Calculated properties

reaction Ru(Me-amd)2(CO)2* → Ru(Me-amd)(CO)2* + Me-amd* on Ru(10-15) precovered with 10.6 B per nm², 1.69 nm² cell, Me-amd: N,N'-dimethylacetamidinate / harmonic transition-state theory on rev-vdW-DF2 (remark: this method missed its lab check on clean surfaces' barriers; the surface itself rearranges; the search may have missed a lower arrangement of the layer; only an estimate, as no saddle converged; may be too fast, as any rise to the separated fragments isn't counted) / log10 of the reaction probability per collision from the gas (300 °C) 0.0
an extra Ni atom in amorphous Ni50Ta50, relaxed from the largest voids, mean over sites / DFT-r2SCAN (remark: a learned potential made the glass) / Bader charge of Ni (at rest) -0.80 e / Bader volume of Ni (at rest) 12.9 Å³ / magnetic moment of Ni (at rest) 0 μB / distance from Ni to its nearest atom (at rest) 2.33 Å
SiHI$_{2}$* → SiI$_{2}$* + H* on N-precovered, Si-terminated Mo$_{3}$Si(110) (14.8 N/nm²), slab area 1.35 × 10⁻¹⁴ cm² per cell / rev-vdW-DF2 (remark: this method missed its lab check on clean surfaces' barriers; the surface itself rearranges; the layer rearranges into a lower form than its reference; the layer has a lower arrangement that the search missed; counts from the reactant's rearranged layer; the top may be too high, as its layer is in a higher form than the reactant's; may include a further rebuilding of the surface; the products may have a lower form, or attract) / reverse activation barrier from the separately adsorbed products 0.13 eV
amorphous In-Zn-O with In:Zn = 1:2, O atom (bonded to 2 In and 2 Zn; 3.16 Å from the defect) at an O vacancy with one H 2.4 Å away (charge -1; as H on metal; the missing O was bonded to 2 In and 2 Zn; the metals nearest to the vacant site are In at 1.8 Å, Zn at 2.2 Å, In at 2.4 Å, Zn at 2.4 Å and Zn at 3.5 Å) / HSE06 on r2SCAN geometries (remark: such values missed their lab check; a learned potential made the glass; it may ionize in a larger cell; metals trap two of the electrons, and in HSE06 such forms are almost never as stable as charge +1) / quadrupole coupling C_Q of ¹⁷O 1.07 MHz
WN (Pm-3m), K migration by the interstitial mechanism / optB86b-vdW on r2SCAN geometries (remark: not checked against measurements) / migration barrier (in all three dimensions) 3.93 eV / solution energy at the highest saddle (against bulk K) 9.53 eV
molybdenum (Im$\bar{3}$m), cleavage fracture on a (100) plane decorated with Nb_Mo substitutional defects, niobium sheet concentration 2.52/nm², equivalent to 1 in every 4 primitive planar cells, neutral supercell, split at an interlayer distance of 1.58 Å / r2SCAN+rVV10 on r2SCAN geometries (remark: not checked against measurements; may be of another magnetic state; r2SCAN probably overstates the clean faces' magnetism) / change in the rigid work of separation per Nb atom (from the pure crystal's) -0.28 eV / peak traction (in rigid separation, estimated at r2SCAN's peak opening) 43.9 GPa / relative change in the peak traction (from the pure crystal's, estimated at r2SCAN's peak opening) -1.6 %
Sb_Hf point defect in suspended monolayer 1T-HfS$_{2}$ / DFT-HSE06 (remark: such sites, shapes and spins missed their lab check) / net spin moment (charge -1) 0.0 μB / distance from the Sb atom to its nearest neighbour, S (charge -1) 2.67 Å / Bader charge of the Sb atom (charge -1) 1.41 e
gas-phase protolysis Ir(acac)(CO)2 + (CH3)2NNH2 → Ir(CH3N(CH3)NH)(CO)2 + Hacac, Hacac: acetylacetone (enol), acac: acetylacetonate / ωB97X-D3(BJ) / reaction entropy at 298 K and 1 bar 14.4 J/(mol K) / zero-point contribution to the reaction enthalpy -1.2 kJ/mol